First-principles data

DFT (PBEsol) gives monoclinic AlInN6Sc4 (C2/m) (remark: doubtful: it includes the strain energy of another functional's geometry) a mixing energy relative to Sc2InN3 and Sc2AlN3 in the P-3m1 structure of 25.51 meV/atom.